DFT results

monoclinic GaAlAsSb (Cm), (010) surface, 5.3 Å thin film
functional: DFT (r2SCAN)
density of electronic states g(E) within roughly 0.2 eV on either side of the Fermi level: 0.289 states/eV per atom

Ta2Nb (I4/mmm), (100) surface, 8.2 Å film
functional: hybrid DFT (HSE06)
density of electronic states g(E) within roughly 0.2 eV on either side of the Fermi level: 0.628 states/eV per atom

monoclinic HfSbS4 (C2/m)
functional: rVV10
density of electronic states g(E) within roughly 0.2 eV on either side of the Fermi level: 0.333 states/eV per atom
isotropic shear modulus μ (Hill approximation): 20.81 GPa
Hill Young's modulus E_H: 52.34 GPa
Poisson's ratio ν_H in the Hill approximation: 0.258

rhombohedral SrZrPI (R3m), (11-20) surface, 6.1 Å thin film
functional: DFT (r2SCAN)
density of electronic states g(E) within roughly 0.2 eV on either side of the Fermi level: 0.621 states/eV per atom

tetragonal La2Ni2Sn (P4/mbm), (100) surface, 3.7 Å thin film
functional: HSE12
density of electronic states g(E) within roughly 0.2 eV on either side of the Fermi level: 0.590 states/eV per atom

LaSc5Rh4 (P4/mmm), (101) surface, 12.6 Å film
functional: optB88-vdW
remark: doubtful
density of electronic states g(E) within roughly 0.2 eV on either side of the Fermi level: 0.722 states/eV per atom

tetragonal Ir2Co3 (I4/mmm), (110) surface, 3.7 Å thin film
functional: DFT (PBEsol)
density of electronic states g(E) within roughly 0.2 eV on either side of the Fermi level: 1.721 states/eV per atom
DOS spin polarization near E_F: -26.88 %
max. atomic spin moment m_s: 1.815 μ_B

Mo2Ru4CuAl (R-3m), (11-20) surface, 6.4 Å film
functional: DFT (r2SCAN)
density of electronic states g(E) within roughly 0.2 eV on either side of the Fermi level: 0.777 states/eV per atom

tetragonal MnFe7 (I4/mmm), (100) surface, 3.9 Å thin film
functional: PBEsol+SOC
remark: doubtful
density of electronic states g(E) within roughly 0.2 eV on either side of the Fermi level: 1.662 states/eV per atom
max. atomic spin moment m_s: 2.570 μ_B
maximum magnitude of the site-projected orbital moment: 0.060 μ_B

BaMg, (101) thin film, around 12 angstroms thick, outermost barium swapped out for strontium
functional: DFT (r2SCAN)
density of electronic states g(E) within roughly 0.2 eV on either side of the Fermi level: 0.922 states/eV per atom

orthorhombic RuB2, (100) surface, 5.7 Å thin film
functional: DFT (r2SCAN)
density of electronic states g(E) within roughly 0.2 eV on either side of the Fermi level: 0.334 states/eV per atom

Fe2Ni7 (P-31m), (0001) surface, 18.1 Å film
functional: DFT (PBEsol)
density of electronic states g(E) within roughly 0.2 eV on either side of the Fermi level: 1.031 states/eV per atom
DOS spin polarization near E_F: -67.36 %
max. atomic spin moment m_s: 2.641 μ_B

tetragonal Sr2CuO2ClBr (I4mm), (100) surface, 5.9 Å thin film
functional: hybrid DFT (HSE06)
density of electronic states g(E) within roughly 0.2 eV on either side of the Fermi level: 0.058 states/eV per atom

Sr4RhAg, (010) thin film, ~14 Å thick, indexed on the ordered crystal's axes
functional: hybrid DFT (HSE06)
density of electronic states g(E) within roughly 0.2 eV on either side of the Fermi level: 0.558 states/eV per atom

TiGa2, (001) thin film, around 12 angstroms thick, outermost gallium swapped out for aluminum
functional: DFT (PBEsol)
density of electronic states g(E) within roughly 0.2 eV on either side of the Fermi level: 0.421 states/eV per atom

tetragonal CeAgAs2 (P4/nmm), (100) surface, 6.1 Å thin film
functional: DFT (PBEsol)
density of electronic states g(E) within roughly 0.2 eV on either side of the Fermi level: 1.563 states/eV per atom
DOS spin polarization near E_F: 58.77 %
max. atomic spin moment m_s: 0.632 μ_B